DFT results

Q: What does HSE give for SbB3P2As2 (space group P3m1, #156)?
A: The lowest optical phonon at the zone centre (negative if imaginary) is 47.94 cm⁻¹.